Computed values

compound & space group & theory & elastic constant C44 [GPa] & Poisson's ratio (Hill average) & longitudinal speed of sound in a polycrystal [km/s] & transverse speed of sound in a polycrystal [km/s] & elastic Debye temperature [K] \\
\hline
Mg$_2$SiCO$_6$ & R32 & SevenNet-l3i5+D3(BJ) (machine-learned potential) & 37.43 & 0.225 & 6.690 & 3.988 & 608.8 \\
indium aluminum selenide (InAlSe$_3$) & R32 & SevenNet-l3i5 (machine-learned potential) & 13.20 & 0.372 & 4.108 & 1.855 & 216.3 \\